Calculated properties

[PBEsol ΔSCF on r²SCAN+rVV10 geometries] surface-hydroxylated bixbyite-structured In2O3(111) bearing 3.4 bridge-bonded OH per nm², N atom (in H3N2; bonded to 2 H and N, and to In of the surface) of the adsorbed product of the step OH* + N2H4 → NHNH2* + H2O, surface coverage 0.56 nm⁻² (remark: the product may have lower forms): N 1s BE (vs. E_vac of the adsorbate-free surface, one-point calibration to experiment) = 405.20 eV
[PBEsol ΔSCF on r²SCAN+rVV10 geometries] bare C54-TiSi2(001), N atom (in C6H18HfN3; bonded to 2 C and Hf, and to Ti of the surface; one of 2 alike) of reacted HfCp(NMe2)3 (split into C6H18HfN3 (on Si and Ti) and C5H5 (on Ti)), coverage 0.64 per nm² (remark: its lab check passed, but had no case like this; the thin slab distorts; the surface is metastable, as it has a lower form; other products may be lower): N 1s core-level binding energy relative to E_F (calibrated against one experimental peak) = 398.53 eV
[PBEsol ΔSCF on r²SCAN+rVV10 geometries] (0001)-oriented β-Si3N4 with surface concentrations of 6.0 × 10¹⁴ OH/cm² and 6.0 × 10¹⁴ NH/cm², surface N atom (bonded to 2 H and 2 Si; donating 2 H bonds to O; 1.3 Å below the adsorbate-free surface's top heavy atom) beside intact adsorbed AlMe2Cl, surface coverage 0.67 nm⁻² (remark: its lab check passed, but had no case like this; the surface is metastable, as it has a lower form; a bond of the surface opens): N 1s BE (vs. E_vac of the adsorbate-free surface, one-point calibration to experiment) = 405.25 eV, N 1s relative binding energy (substrate line set to zero) = 2.34 eV
[r²SCAN ΔSCF on r²SCAN+rVV10 geometries] hydroxylated wurtzite ZnO(10-10), with 3.0 terminal OH, 3.0 bridging OH and 3.0 H2O per nm², N atom (in C8H25HfN4; bonded to H, 2 C and Hf; donating an H bond to O) of reacted Hf(NMe2)4 (turned into C8H25HfN4 (with H from the slab, on O)), coverage 0.75 per nm² (remark: its lab check passed, but had no case like this; other products may be lower): N 1s BE (vs. E_vac of the adsorbate-free surface, one-point calibration to experiment) = 404.11 eV
[PBEsol ΔSCF on r²SCAN+rVV10 geometries] clean (110) surface of GaAs, N atom (bonded to 2 C and Si, and to Ga of the surface) of intact adsorbed SiH(NMe2)3, surface coverage 0.74 nm⁻² (remark: its lab check passed, but had no case like this): N 1s BE (vs. E_vac of the adsorbate-free surface, one-point calibration to experiment) = 404.42 eV
[r²SCAN ΔSCF on HSE06 geometries] SiO2/4H-SiC stack with (0001) and (000-1) interfaces, added N atom (bonded to 2 H at 1.01 Å and 1 C at 1.47 Å; 0.7 Å into the amorphous SiO2 from the interface at the C face (000-1) of 4H-SiC) at a C dangling bond (backed by three Si) with added NH2 (charge 0; 0.6 Å into the amorphous SiO2 from the interface at the C face (000-1) of 4H-SiC) in a stack (remark: atoms' shifts narrowly missed their lab check; one small model of the interface): N 1s BE (vs. 4H-SiC VBM, calibrated to one measured line) = 397.00 eV
[HSE06 ΔSCF on r²SCAN+rVV10 geometries] aminated monoclinic HfO2(001) with 3.8 × 10¹⁴ cm⁻² bridging NH2 and 3.8 × 10¹⁴ cm⁻² bridging OH, surface N atom (bonded to H and 2 Hf, and to Cl of the adsorbate; level with the adsorbate-free surface's top heavy atom) beside reacted Cl2 (split into Cl (on Hf) and Cl (on N)), surface coverage 0.95 nm⁻² (remark: its lab check passed, but had no case like this; the surface is metastable, as it has a lower form; other products may be lower): N 1s BE (vs. E_vac of the adsorbate-free surface, one-point calibration to experiment) = 403.23 eV
[RPBE ΔSCF on r²SCAN+rVV10 geometries] bare TiN(100), N atom (bonded to 2 C and Si, and to Ti of the surface) of intact adsorbed SiH3(NMe2), coverage 0.86 per nm² (remark: its lab check passed, but had no case like this; the hole is probably overscreened in this small cell): N 1s core-level binding energy relative to E_F (calibrated against one experimental peak) = 399.76 eV, N 1s relative binding energy (substrate line set to zero) = 2.55 eV
[r²SCAN ΔSCF on r²SCAN+rVV10 geometries] bare alpha-Al2O3 (0001), N atom (bonded to H, and to O and Al of the surface; donating an H bond to O) of intact adsorbed NH, surface coverage 0.73 nm⁻² (remark: less sure, as electrons probably drifted into a level that the hole pulls down): N 1s BE (vs. E_vac of the adsorbate-free surface, one-point calibration to experiment) = 403.67 eV
[PBEsol ΔSCF on HSE06 geometries] a-Al2O3-coated a-InGa3Zn2O8, added N atom (bonded to 1 H at 1.02 Å, 1 Ga at 1.88 Å, 1 Zn at 1.96 Å and 1 Al at 2.01 Å; 0.5 Å into the amorphous InGa3Zn2O8 from the interface) at N on O's site with added H (charge 0; 1.0 Å into the amorphous InGa3Zn2O8 from the interface) in a stack (remark: atoms' shifts narrowly missed their lab check; one small model of the interface): N 1s core level to amorphous InGa3Zn2O8 VBM energy separation (calibrated to one measured peak) = 395.98 eV
[PBEsol ΔSCF on r²SCAN+rVV10 geometries] Si(100)-(2×1):H,OH with one of each on every dimer and all OH along the same edge of the row, N atom (in C6H19AlN3; bonded to 2 C and Al; accepting an H bond from O) of reacted Al(NMe2)3 (turned into C6H19AlN3 (with H from the slab, on O)), surface coverage 0.85 nm⁻² (remark: its lab check passed, but had no case like this; the surface is metastable, as it has a lower form; other products may be lower): N 1s BE (vs. E_vac of the adsorbate-free surface, one-point calibration to experiment) = 402.89 eV
[PBEsol ΔSCF on r²SCAN+rVV10 geometries] AlN(0001) with 75% F coverage relative to the top-layer Al sites, N atom (bonded to 2 C, and to Al of the surface) of intact adsorbed pyridine, surface coverage 1.00 nm⁻² (remark: its lab check passed, but had no case like this; the slab has an unscreened polarization field; the slab's own field lowers the top's lines by roughly 0.55 eV against the substrate's; a bond of the surface opens): N 1s BE (vs. E_vac of the adsorbate-free surface, one-point calibration to experiment) = 405.94 eV, N 1s relative binding energy (substrate line set to zero) = 2.47 eV